- reaction Si₂Cl₆* → 2 SiCl₃* on Si-terminated Mo₃Si(110) precovered with 3.0 N(CH₃)₂ per nm², surface cell area 1.35 nm²: rev-vdW-DF2 (remark: this method missed its lab check on clean surfaces' barriers; the layer rearranges into a higher form than its reference, and a lower one may exist; no saddle was found on the path; it binds differently on the clean surface; the clean surface's value is doubtful) E_top − E_top(clean surface) for the proposed reaction path, both vs. gas phase 1.21 eV
- reaction AlH(CH3)2* → AlH(CH3)* + CH3* on Al-terminated γ-TiAl(110) precovered with 7.3 I per nm², surface cell area 1.37 nm²: optB88-vdW//rev-vdW-DF2 (remark: the same calculation in rev-vdW-DF2 missed its lab check on clean surfaces' barriers; the layer has a lower arrangement that the search missed; the barrier may be too high, as the path starts above the reactants' lowest state; the surface itself rearranges; counts from the reactant's rearranged layer; the top may be too high, as its layer is in a higher form than the reactant's; the search may have missed a lower arrangement of the layer; may include a further rebuilding of the surface; no saddle was found on the path; it binds differently on the clean surface; the clean surface's value is doubtful) E_top − E_top(clean surface) for the proposed reaction path, both vs. gas phase 1.52 eV
- SiH₃N(CH₃)₂(ads) → SiH₂N(CH₃)₂(ads) + H(ads) on CoSi₂(111) (Si termination, Co precoverage 5.4 nm⁻²), surface cell area 1.12 nm²: rev-vdW-DF2 (remark: this method missed its lab check on clean surfaces' barriers; the clean surface was searched harder than the layer; no saddle was found on the path; it binds differently on the clean surface; the clean surface's value is doubtful) E_top − E_top(clean surface) for the proposed reaction path, both vs. gas phase -2.39 eV